When hexagonal Y<sub>2</sub>MgN (P6<sub>3</sub>/mmc, No. 194) is calculated with DFT-r2SCAN, the ρ is 4.06 g/cc, the energy relative to competing phases is 120 meV atom⁻¹, the cohesion energy is 4.61 eV atom⁻¹ and the total DOS at the Fermi energy is 0.47 per eV per atom.
We ran DFT-r2SCAN on orthorhombic Y<sub>4</sub>CdGa<sub>3</sub> (Imm2, No. 44) and found that its ρ is 5.70 g/cc, its energy relative to competing phases is 35 meV atom⁻¹, its cohesion energy is 3.90 eV atom⁻¹ and its total DOS at the Fermi energy is 0.56 per eV per atom.
We ran DFT-r2SCAN on monoclinic ordered AgIn<sub>0.5</sub>Ga<sub>0.5</sub>O<sub>2</sub> (C2/m, No. 12) and found that its ρ is 7.23 g/cc, its energy relative to competing phases is 28 meV atom⁻¹ and its cohesion energy is 4.10 eV atom⁻¹.
We ran DFT-r2SCAN on rhombohedral Sc<sub>3</sub>AlO<sub>6</sub> (R-3, No. 148) and found that its ρ is 3.90 g/cc, its energy relative to competing phases is -1 meV atom⁻¹ and its cohesion energy is 6.99 eV atom⁻¹.
We ran DFT-r2SCAN on trigonal Hf<sub>6</sub>C (P-3m1, No. 164) and found that its ρ is 12.97 g/cc, its energy relative to competing phases is 23 meV atom⁻¹ and its total DOS at the Fermi energy is 0.57 per eV per atom.
We ran DFT-r2SCAN on cubic TiCu<sub>4</sub>Ag (F-43m, No. 216) and found that its ρ is 8.63 g/cc, its energy relative to competing phases is 39 meV atom⁻¹, its cohesion energy is 3.89 eV atom⁻¹ and its total DOS at the Fermi energy is 0.82 per eV per atom.
We ran r2SCAN+rVV10 on tetragonal Na<sub>5</sub>Nd<sub>4</sub>Ge<sub>4</sub>O<sub>16</sub>F (I-4, No. 82) and found that its ρ is 5.12 g/cc and its energy relative to competing phases is -5 meV atom⁻¹.
When Li8Fe4O11 (P1) is calculated with r2SCAN+U+rVV10, the ρ is 3.62 g/cc and the energy relative to competing phases is 33 meV atom⁻¹.